* zirconium nickel gallium antimonide Zr$_{2}$Ni$_{2}$GaSb (Fdd2): r2SCAN lattice constant a 8.489 Å, lattice parameter b 8.497 Å, cell parameter along the c axis 11.98 Å
* In7GaSe6S2 (P3m1), neutral S vacancy (site 2 of 2), 48-atom cell: r2SCAN+D3(BJ) average outward displacement of the defect's nearest neighbors -0.340 Å, largest displacement magnitude among host-lattice atoms 0.341 Å